H at the Σ3 (111)[1-10] symmetric tilt grain boundary in bcc Mo, interstitial, 2.91 solute atoms per nm²; PBEsol + Landauer transport (remark: the same calculation in r2SCAN missed its lab check on pure metals' clean boundaries); RA_doped − RA_clean: 0.082 fΩ m²; RA: 0.852 fΩ m²; mean electron reflection probability: 51.6 %; Landauer conductance per unit area: 0.6057 ×10¹⁵ S/m²
N at the (11-22)[1-100] symmetric tilt boundary in hexagonal close-packed Ru, interstitial solute, areal density 1.06 nm⁻²; LAK + Landauer transport (remark: the same calculation in r2SCAN missed its lab check on pure metals' clean boundaries; may not be converged); RA_doped − RA_clean: 0.048 fΩ m²; RA: 0.441 fΩ m²; mean electron reflection probability: 42.6 %; Landauer conductance per unit area: 0.9662 ×10¹⁵ S/m²
chlorine at the Σ13 (320) symmetric tilt boundary about the [001] axis in fcc copper, replacing Cu, 1.45 solute atoms per nm²; PBEsol + Landauer transport (remark: the same calculation in r2SCAN missed its lab check on pure metals' clean boundaries; may not be converged); RA_doped − RA_clean: 0.223 fΩ m²; RA: 0.339 fΩ m²; mean electron reflection probability: 28.3 %; Landauer conductance per unit area: 0.8362 ×10¹⁵ S/m²
Ag at the Σ5 (210)[001] symmetric tilt grain boundary in fcc Rh, replacing Rh, 1.24 solute atoms per nm²; r2SCAN + Landauer transport (remark: this method missed its lab check on pure metals' clean boundaries; may not be converged); RA_doped − RA_clean: 0.043 fΩ m²; RA: 0.352 fΩ m²; mean electron reflection probability: 45.3 %; Landauer conductance per unit area: 1.288 ×10¹⁵ S/m²
Ru on the Ni site at the Σ3 (112)[1-10] symmetric tilt grain boundary of CsCl-type NiAl, boundary loaded with 1.24 solute atoms per nm²; r2SCAN + Landauer transport (remark: this method missed its lab check on pure metals' clean boundaries; may not be converged); RA_doped − RA_clean: 0.1 fΩ m²; RA: 0.391 fΩ m²; mean electron reflection probability: 29.0 %; Landauer conductance per unit area: 0.7430 ×10¹⁵ S/m²